First-principles data

Ta2GaC MAX phase (space group P63/mmc), W substituting for Ta, 1 in 16 / HSE / electronic density of states near the Fermi level (within about 0.4 eV) 0.288 states/eV per atom
CaMg2MnSe4 (space group No. 69), selenium-site phosphorus (next to 1 Ca, 4 Mg and 1 Mn), 1 in 16 / GGA-PBEsol / substitution energy E_sub 1.7 eV
(001) HfRhAs surface (space group No. 62), 11.3 Å film / optB86b-vdW / electron work function 4.2 eV
Ti2CrCo (space group Fm-3m) / GGA-PBEsol / magnetic moment 0.1 μ_B/atom